First-principles data

We ran DFT (PBE) on YAgO₃ (P6₃cm) (P = 4 GPa) and found that its change in volume is -2.831 %.